Calculated properties

ordered Ba0.5Sr0.5MnO3 in P-6m2, ferromagnetic (0001) planes stacked antiferromagnetically by LDA+U => net magnetic moment 0.00 μB/atom
Rb2CoNiF6 in P4/mmm by PBE+U => net magnetic moment 0.00 μB/atom
Cu2MnSnTe4 in I-42m by r2SCAN => net magnetic moment 0.61 μB/atom
PdNi in P-6m2 by SCAN => net magnetic moment 0.61 μB/atom
Fe2CoNi3B6 in Amm2 by r2SCAN => net magnetic moment 0.31 μB/atom
MoCoSi in F-43m by r2SCAN => net magnetic moment 0.30 μB/atom
Pt2Fe3 in I4/mmm by LDA => net magnetic moment 1.71 μB/atom
CaPdCoSb2 in I-4m2, with the lattice vectors of CaPdCoAs2 by optB86b-vdW => net magnetic moment 0.00 μB/atom
V3NiAl2B in Fd-3m by PBE => net magnetic moment 0.00 μB/atom
K3CoF6 in Fm-3m by LDA => net magnetic moment 0.40 μB/atom
Fe2Ni in I4/mmm by PBEsol => net magnetic moment 1.79 μB/atom
Cs2Mn3PbF12 in R-3m by r2SCAN => net magnetic moment 0.72 μB/atom
ordered VTa0.5Nb0.5O4 in Immm, uniaxial strain ε = +1.6% along [001] by PBEsol => net magnetic moment 0.32 μB/atom
YCr3Fe9 in Imm2 by PBE => net magnetic moment 0.98 μB/atom
L10 NiFe in P4/mmm, (001)-plane biaxial strain: -1% by PBEsol => net magnetic moment 1.57 μB/atom; vs measured: unstrained Fe0.5Ni0.5 (alloy, Fm-3m): saturation moment per atom = 1.56 μB (single crystal, 300 K, disordered, volume magnetization)
MoReTe4 in P-6m2 by optB88-vdW => net magnetic moment 0.07 μB/atom